According to r2SCAN, Zr₂Pt₄AlSi₃ (zirconium platinum aluminum silicide) (P4̄m2) has an Al quadrupolar coupling magnitude of 3.43 MHz and a highest nuclear quadrupole resonance frequency of aluminum of 1.03 MHz.

According to r2SCAN, intermetallic Ca₂Zn₃Ga (Fmmm) has a plasma frequency ωp of 4.56 eV, a root-mean-square Fermi velocity of 5.88 ×10⁵ m/s, a ρλ of 15.4 ×10⁻¹⁶ Ω m², a lowest Drude plasma frequency of 4.41 eV, a largest principal plasma frequency of 4.71 eV and a resistivity–mean free path product along the best axis of 14.6 ×10⁻¹⁶ Ω m².

According to r2SCAN, intermetallic HfPdGa₂ (Cmcm) has a total DOS at the Fermi energy calculated with SOC of 0.43 per eV per atom.

At the r2SCAN+rVV10 level, SnGe5Te7 (Cmc21) shows a plasma frequency ωp of 2.46 eV, a root-mean-square Fermi velocity of 3.47 ×10⁵ m/s, a ρλ of 30.9 ×10⁻¹⁶ Ω m², a lowest Drude plasma frequency of 1.40 eV, a largest principal plasma frequency of 3.20 eV and a resistivity–mean free path product along the best axis of 19.6 ×10⁻¹⁶ Ω m².

According to r2SCAN, intermetallic SrMg₂Cu₂ (I4/mmm) has an average interband ε₂ between 800 and 2500 nm of 35.

According to r2SCAN, PrMo₆Se₈ Chevrel phase has a shear modulus of 38.1 GPa, an elastic modulus of 97.9 GPa, a ν of 0.28, a theoretical density of 7.06 g/cc, a bulk modulus of 72.8 GPa and a Ranganathan–Ostoja-Starzewski anisotropy index of 0.64.

According to r2SCAN, intermetallic MgPt₂Sn₂ (Pmmn) has a total DOS at the Fermi energy calculated with SOC of 0.29 per eV per atom.

According to r2SCAN, CoPt₃Ge₄ (cobalt platinum germanide) (Pm) has an avg. Bader vol. (Co) of 11.8 Å^3, an avg. Bader vol. (Pt) of 19.1 Å^3 and an avg. Bader vol. (Ge) of 13.9 Å^3.

At the HSE06 level, Zn2AlCr3Se8 (R-3m) shows a calculated band gap of 1.84 eV.

According to r2SCAN, intermetallic Ti₂Ru₃Al (P4/mmm) (remark: metallic, and in good metals electrons carry most of the heat) has an electronic contribution to the thermal conductivity (WF law, PBEsol, 300 K) of 75 W/m·K, a Pugh's ductility index (B/G) of 2.03, a longitudinal speed of sound of 6.70 km/s, a shear sound velocity of 3.65 km/s, a Debye sound velocity vD of 4.07 km/s, a Debye temperature (ΘD) of 503 K and a theoretical minimum κL of 1.3 W/m·K.

According to r2SCAN, Pr₂Ru₃Ge₅ (praseodymium ruthenium germanide) (Ibam) has a theoretical density of 8.58 g/cc.

According to r2SCAN, intermetallic In₅Ga₆Sn (C2/m) has a total DOS at the Fermi energy calculated with SOC of 0.39 per eV per atom.

At the r2SCAN level, MoSi (molybdenum silicide) (P4/nmm) shows an Im ε_inter at ħω = 3 eV of 15 and an Im ε_inter at ħω = 5 eV of 16.

According to r2SCAN+SOC, SrPb₄S₅ (strontium lead sulfide) (Immm) has a spin-splitting energy ΔE (VB) of 0.00 meV, a linear-in-k valence-band spin-splitting parameter of 0.00 eV Å, a conduction-band spin splitting of 0.00 meV and a linear spin-splitting coefficient of the conduction band of 0.00 eV Å.

At the r2SCAN level, Y₆Al₂N (yttrium aluminum nitride) (Fm3̄m) shows a Re(ε) at 633 nm of -4.9 and an imaginary part of the dielectric function at 633 nm of 20.

According to r2SCAN, intermetallic Li₈Pb₃ (R3̄m) has a spectral width of the hyperbolic regime of 0.00 eV and an average interband ε₂ between 800 and 2500 nm of 23.